When *CH$_{2}$OH → *CHOH + *H on NiSi$_{2}$(111) (Si-terminated) is calculated with RPBE//rev-vdW-DF2, the barrier height from the adsorbed reactant to the transition state is 1.51 eV. When the decomposition of adsorbed SiN(C(CH$_{3}$)(NCH$_{3}$))(CH$_{3}$) to adsorbed Me-amd and an adsorbed silicon atom on Cu(111) (Me-amd: N,N'-dimethylacetamidinate) is calculated with r2SCAN+rVV10//rev-vdW-DF2 (remark: the same calculation in rev-vdW-DF2 missed its lab check), the barrier height from the adsorbed reactant to the transition state is 0.63 eV. We ran r2SCAN+rVV10//rev-vdW-DF2 on the reaction Ru(C2H5)Cp(CO)2* → RuCp(CO)2* + C2H5* on Ru(0001) precovered with 3.8 NH per nm² (1.59 nm² cell) (remark: the same calculation in rev-vdW-DF2 missed its lab check on clean surfaces' barriers) and found that its barrier height from the adsorbed reactant to the transition state is 0.71 eV, its TS energy vs. gas-phase reactant is -2.05 eV and its coverage-induced shift of the transition-state energy from its clean-surface value, both relative to the gas phase is 0.87 eV. When scission of surface-bound CHCO into surface-bound CH and CO on Ir(211) is calculated with RPBE//rev-vdW-DF2, the barrier height from the adsorbed reactant to the transition state is 0.08 eV. We ran r2SCAN+rVV10//rev-vdW-DF2 on the elementary step HCHO* → CH$_{2}$* + O* on Si-terminated MoSi$_{2}$(10$\bar{1}$1) (hexagonal phase) (remark: the same calculation in rev-vdW-DF2 missed its lab check) and found that its barrier height from the adsorbed reactant to the transition state is 1.14 eV and its TS energy vs. gas-phase reactant is -1.07 eV. We ran rev-vdW-DF2 on scission of surface-bound CCHCH$_{2}$CCCHCHC into surface-bound CHCCCH$_{2}$CHC and CHC on Rh(211) (remark: this method missed its lab check) and found that its barrier height from the adsorbed reactant to the transition state is 1.29 eV. We ran rev-vdW-DF2 on the reaction Mo((CH3)3CN)2(NH3)* → Mo((CH3)3CN)(NH3)* + (CH3)3CN* on Mo/N-terminated β-Mo2N(001) (remark: this method missed its lab check; the program warned about an electronic state) and found that its barrier height from the adsorbed reactant to the transition state is 1.37 eV. We ran RPBE//rev-vdW-DF2 on the elementary step cyclo[CCHCHCH(O)CHCH]* → cyclo[CCCHCH(O)CHCH]* + H* on the Mo(110) surface and found that its barrier height from the adsorbed reactant to the transition state is 0.40 eV. We ran r2SCAN+rVV10//rev-vdW-DF2 on CH$_{3}$NCH* → CH$_{3}$NC* + H* on Al/Ir-terminated IrAl(110) (remark: the same calculation in rev-vdW-DF2 missed its lab check) and found that its barrier height from the adsorbed reactant to the transition state is 1.08 eV. When H atom transfer from adsorbed N(CH$_{3}$)$_{2}$ to the Si-terminated C54-TiSi$_{2}$(111) surface, leaving CH$_{3}$NCH$_{2}$* is calculated with rev-vdW-DF2 (remark: this method missed its lab check), the barrier height from the adsorbed reactant to the transition state is 1.20 eV. When CH$_{3}$* → CH$_{2}$* + H* on Co/Si-terminated CoSi(100) is calculated with r2SCAN+rVV10//rev-vdW-DF2 (remark: the same calculation in rev-vdW-DF2 missed its lab check; the slab's lower magnetic state isn't used), the barrier height from the adsorbed reactant to the transition state is 0.57 eV. When the splitting of molecularly adsorbed P2 into 2 P adatoms on the Si-terminated (112) facet of tetragonal-phase WSi$_{2}$ is calculated with optB88-vdW//rev-vdW-DF2 (remark: the same calculation in rev-vdW-DF2 missed its lab check; the surface itself rearranges), the barrier height from the adsorbed reactant to the transition state is 0.37 eV. When SiF$_{4}$* → SiF$_{3}$* + F* on Ni/Si-terminated NiSi(111) is calculated with r2SCAN+rVV10//rev-vdW-DF2 (remark: the same calculation in rev-vdW-DF2 missed its lab check), the barrier height from the adsorbed reactant to the transition state is 0.81 eV and the TS energy vs. gas-phase reactant is 0.54 eV. When *C$_{2}$H$_{2}$ → *CHC + *H on Al$_{3}$Ta(110) (Al-terminated) is calculated with RPBE//rev-vdW-DF2, the barrier height from the adsorbed reactant to the transition state is 1.29 eV and the TS energy vs. gas-phase reactant is 0.13 eV. We ran optB88-vdW//rev-vdW-DF2 on the reaction CNH2* → NH2* + C* on Si-terminated TiSi(210) (axes b < c < a) (remark: the same calculation in rev-vdW-DF2 missed its lab check) and found that its barrier height from the adsorbed reactant to the transition state is 1.65 eV. When the surface step Al(Me-amd)(CH$_{3}$)$_{2}$* → Al(CH$_{3}$)$_{2}$* + Me-amd* on the Al/Ni-terminated NiAl(110) surface (Me-amd: N,N'-dimethylacetamidinate) is calculated with optB88-vdW//rev-vdW-DF2 (remark: the same calculation in rev-vdW-DF2 missed its lab check), the barrier height from the adsorbed reactant to the transition state is 0.37 eV and the TS energy vs. gas-phase reactant is -1.11 eV.